First-principles data

At the r2SCAN level, monoclinic CdZn3O4 (Pm, no. 6) shows a hole eff. mass (directional harmonic avg.) of 0.444 m₀.

At the PBE+D3 level, cubic Na7LiSe4 (P-43m, no. 215) shows a hole eff. mass (directional harmonic avg.) of 0.763 m₀.

At the r2SCAN level, tetragonal Sr2HfZrO6 (I4/m, no. 87) shows a hole eff. mass (directional harmonic avg.) of 2.312 m₀ and a frequency of the highest optical mode at Γ in the computed cell of 819.0 cm⁻¹.

According to PBE, Y2Sc2HfZrO10 (Cm) has a hole eff. mass (directional harmonic avg.) of 1.768 m₀ and a mixing enthalpy with respect to Amm2 Y4HfZrO10 and Amm2 Sc4HfZrO10 of 14.54 meV/atom.

According to rev-vdW-DF2, a sheet of Sc2Ge2S5 (P-3m1) (1 layer) has a hole eff. mass (directional harmonic avg.) of 1.238 m₀.

According to PBE, ZnSiN2 (R-3m) has a hole eff. mass (directional harmonic avg.) of 0.676 m₀.

According to rVV10, a 2D form of hexagonal WS2 (tungsten disulfide) (P6_3/mmc, no. 194) (2 layers) has a hole eff. mass (directional harmonic avg.) of 0.939 m₀.

According to vdW-DF-cx, orthorhombic Hf2SnSiO8 (Pmm2, no. 25) (remark: doubtful) has a hole eff. mass (directional harmonic avg.) of 2.286 m₀.